Simulation summary

BH3 on acac-precovered Ru(10-15) (1.8 acac/nm²), 1.69 nm² cell, acac: acetylacetonate | rev-vdW-DF2 | shortest B–Ru bond length between adsorbate and surface 2.18 Å | shortest H–Ru bond length between adsorbate and surface 1.91 Å | max. B-H bond length (adsorbate) 1.30 Å
monoclinic HfO2 (P21/c), S on O's site next to Sr on Hf's site, charge +1, spin 1/2, on the O site with 3 Hf at a mean 2.08 Å, about C1 symmetry, nucleus: Hf with 7 O at 2.09 to 2.25 Å and 1 S at 2.57 Å, 2.57 Å from the atom with the most spin | r2SCAN on HSE06 geometries (remark: this charge is never the stable one) | N↑ − N↓ in the atom's Voronoi cell 0.002 electrons
SiO2(101) (α-cristobalite, 4.9 single silanols/nm²), band of the Hf-O stretch of OH bonded to Hf (mixed with the antisymmetric Hf-O stretch of O bonded to two Hf; one mode per cell) at the reacting site after the step Hf-O-H* + HfCl4 → Hf-O-HfCl3* + HCl (earlier: HfCl4 binds at O-H and loses Cl as HCl, then H2O replaces the grafted group's Cl with OH, releasing HCl (three times)), 1.6 nm² surface cell | rev-vdW-DF2 (remark: such values missed their lab check in r2SCAN+rVV10; the product may have lower forms; less sure, as it couples to atoms that were held) | harmonic vibrational frequency 624 cm-1
alpha-Al2O3 (R-3c), C on O's site next to Y on Al's site, charge 0, spin 1, about C1 symmetry, nucleus: Al with 5 O at 1.85 to 2.03 Å and 1 C at 1.93 Å, 1.93 Å from the atom with the most spin | HSE | aluminum-27 nuclear quadrupole coupling eQV_zz/h -11.9 MHz | nuclear quadrupole coupling asymmetry η 0.35 | N↑ − N↓ in the atom's Voronoi cell 0.011 electrons | local s-channel spin population (PAW-sphere projection) -0.005 electrons | spin-up minus spin-down p occupation in the atom's PAW sphere -0.004 electrons | atomic d spin population ρ_d (PAW sphere) 0.006 electrons
diamond cubic Si, Au substitutional complexed with a Cr interstitial, charge 0, spin 3/2, about C3v symmetry, nucleus: Si with 4 Si at 2.32 to 2.36 Å, 6.0 Å from the atom with the most spin, mean of 3 alike | HSE (remark: may be spin-contaminated; sensitive to the k-mesh; the isotropic part lacks core polarization) | ²⁹Si a_iso 3.75 MHz | ²⁹Si dipolar hyperfine coupling T (A∥ = a_iso + 2T) 0.73 MHz
4H-CSi, As at the Si position complexed with Mg at the Si position, 4H polytype, charge 0, spin 1/2, on the quasi-cubic site of Si and the quasi-cubic site of Si, about C1 symmetry, nucleus: Si with 4 C at 1.87 to 1.89 Å, 1.87 Å from the atom with the most spin | HSE | N↑ − N↓ in the atom's Voronoi cell 0.005 electrons | local s-channel spin population (PAW-sphere projection) -0.003 electrons | spin-up minus spin-down p occupation in the atom's PAW sphere -0.008 electrons | atomic d spin population ρ_d (PAW sphere) 0.011 electrons